DFT results

DFT (LDA) predicts that Ti<sub>4</sub>CoNiAl<sub>5</sub> (Pm) ((010) plane strained biaxially by -1%) has a D(E) averaged from about 0.4 eV below to about 0.4 eV above E<sub>F</sub> of 0.617 states/eV per atom.